{"compound": "(100)-cut slab of B1-ZnO (Fm-3m) with 8 cationic layers and vacuum on both sides", "system": "2×2 cell, with 2 HF taken up on each face per 36 Å² cell", "method": "r²SCAN+rVV10", "remark": "not checked against measurements", "cation Bader charge averaged over cation layer 1 on both sides (layer 1 = outermost) [e]": 1.33, "cation Bader charge averaged over cation layer 2 on both sides (layer 1 = outermost) [e]": 1.33, "cation Bader charge averaged over cation layer 3 on both sides (layer 1 = outermost) [e]": 1.32, "cation Bader charge averaged over cation layer 4 on both sides (layer 1 = outermost) [e]": 1.32}
{"compound": "substrate-free (010) film of beta-Ga2O3 (C2/m) made up of 10 cationic layers", "system": "indexed on a 12.2 × 3.0 × 5.8 Å cell, with 2 × (3 O replaced by 2 N) on each face per 69 Å² cell", "method": "r²SCAN+rVV10", "remark": "not checked against measurements; it may have no barrier to the lower form; only metastable", "avg. cation Bader charge, cation layer no. 1 from higher-vacuum-level surface [e]": 1.70, "avg. cation Bader charge, cation layer no. 2 from higher-vacuum-level surface [e]": 1.80, "avg. cation Bader charge, cation layer no. 3 from higher-vacuum-level surface [e]": 1.90, "avg. cation Bader charge, cation layer no. 4 from higher-vacuum-level surface [e]": 1.96, "avg. cation Bader charge, cation layer no. 5 from higher-vacuum-level surface [e]": 1.96, "avg. cation Bader charge, cation layer no. 6 from higher-vacuum-level surface [e]": 1.96}
{"compound": "a free-standing (101) film of 8 cation layers cut from non-polar orthorhombic (Pbcn) Hf0.5Zr0.5O2", "system": "indexed on a 4.9 × 5.7 × 5.2 Å cell, Hf and Zr in alternate planes, with 2 H2O taken up on each face per 41 Å² cell", "method": "r²SCAN+rVV10", "remark": "not checked against measurements; it may have no barrier to the lower form; sensitive to the arrangement of H; only metastable", "avg. cation Bader charge, cation layer no. 1 from higher-vacuum-level surface [e]": 2.64, "avg. cation Bader charge, cation layer no. 2 from higher-vacuum-level surface [e]": 2.70, "avg. cation Bader charge, cation layer no. 3 from higher-vacuum-level surface [e]": 2.68, "avg. cation Bader charge, cation layer no. 4 from higher-vacuum-level surface [e]": 2.68, "avg. cation Bader charge, cation layer no. 5 from higher-vacuum-level surface [e]": 2.68, "avg. cation Bader charge, cation layer no. 6 from higher-vacuum-level surface [e]": 2.68}